Calculated properties

| crystal | space group | method | result |
|---|---|---|---|
| Ca2TiSi3O10 | P-1 | DFT (r2SCAN) | calculated density 3.58 g/cm^3; formation energy with respect to competing phases 26 meV per atom; cohesive energy (E_coh) 6.43 eV per atom |
| BaTe3 | Cmcm | r2SCAN+rVV10 | calculated density 6.01 g/cm^3; formation energy with respect to competing phases 204 meV per atom; cohesive energy (E_coh) 3.29 eV per atom; N(E_F) 0.86 per eV per atom |
| tetragonal AuCl₄Ga | I4/mcm | rev-vdW-DF2 | calculated density 4.32 g/cm^3; formation energy with respect to competing phases 310 meV per atom |
| orthorhombic TcZr₂ | Cmcm | DFT (r2SCAN) | calculated density 7.92 g/cm^3; formation energy with respect to competing phases -7 meV per atom; cohesive energy (E_coh) 6.19 eV per atom; N(E_F) 0.67 per eV per atom |
| K3Cu4Se4 | C2/m | DFT (r2SCAN) | calculated density 4.41 g/cm^3; formation energy with respect to competing phases -20 meV per atom; cohesive energy (E_coh) 3.33 eV per atom; N(E_F) 0.29 per eV per atom |
| orthorhombic BiHgTl₃ | Cmmm | r2SCAN+rVV10 | calculated density 11.69 g/cm^3; formation energy with respect to competing phases 17 meV per atom; cohesive energy (E_coh) 2.09 eV per atom; N(E_F) 0.38 per eV per atom |
| hexagonal IrSb | P6₃/mmc | r2SCAN+rVV10 | calculated density 13.47 g/cm^3; formation energy with respect to competing phases 100 meV per atom; cohesive energy (E_coh) 5.42 eV per atom; N(E_F) 0.44 per eV per atom |
| orthorhombic AlB₄MoTc₃ | Pmm2 | hybrid DFT (HSE06) | calculated density 8.34 g/cm^3 |
| cubic K₃S₄Ta | I-43m | DFT (r2SCAN) | calculated density 3.04 g/cm^3; cohesive energy (E_coh) 4.25 eV per atom |
| rhombohedral As₇Na₃ | R3m | r2SCAN+rVV10 | calculated density 4.09 g/cm^3; formation energy with respect to competing phases 52 meV per atom; cohesive energy (E_coh) 2.77 eV per atom |
| half-Heusler AlLiSi | - | DFT (r2SCAN) | calculated density 1.99 g/cm^3; cohesive energy (E_coh) 3.53 eV per atom |
| monoclinic C₂I₇Y₆ | C2/m | r2SCAN+rVV10 | calculated density 5.46 g/cm^3; formation energy with respect to competing phases -13 meV per atom; cohesive energy (E_coh) 4.75 eV per atom; N(E_F) 0.26 per eV per atom |